First-principles data

According to PBE, C substituting for N (next to 2 Sc and 4 Zr) in Zr3ScN4 (space group Pm-3m) (1 in 16) has a cell parameter a of 4.583 Å, an average of the 6 shortest interatomic distances from the doping site of 2.278 Å and a relative variation of the volume per atom of 0.542 %.
According to PBEsol, the (0 0 1) facet of Cs2O (dicesium oxide) (space group Pnnm) (10.5 Å film) has an average nearest-neighbor distance ⟨d_NN⟩ of 2.772 Å, a vertical distance between the film's topmost and bottommost nuclei of 8.747 Å and a minimum distance between any two atoms of 2.682 Å.
At the LDA level, a two-dimensional structure of NaSbSeTe (space group Pmn2_1) (2 layers) (remark: doubtful) shows a cleavage energy of 0.46 J/m².
At the PBEsol level, a neutral Cd vacancy in spinel cadmium indium oxide (28-atom cell) shows a total spin moment m_s of the cell of 2 Bohr magnetons and a largest on-site spin moment of 0.267 Bohr magnetons.